{"formula": "Cs2CaCd2S4", "sg": "C2/m", "xc": "PET-MAD-S 1.6 (machine-learned potential)", "remark": "without LO-TO splitting", "highest zone-center phonon [cm⁻¹]": 293}
{"formula": "Y2SeSTe", "sg": "Imm2", "xc": "LDA", "remark": "doubtful: it includes the strain energy of another functional's geometry", "energy of mixing from Y2Se2Te and Y2S2Te in the Immm structure [meV/atom]": 11.17}